Computed values

Compound & Space group & System & Theory & Theoretical bandgap [eV] \\
\hline
Ti-Au-Zn compound TiAu$_4$Zn$_3$ & Cmmm & - & r2SCAN meta-GGA & 0.0 \\
Mn6C2O & P-421m & - & HSE06 hybrid DFT & 0.0 \\
Y$_3$PdNiCuSi$_3$ & P$\bar{6}$ & +1.2% isotropic strain within the (0001) plane & HISS & 0.0 \\
manganese iridium oxide Mn$_2$IrO$_4$ & P2/m & - & SCAN+rVV10 & 0.7 \\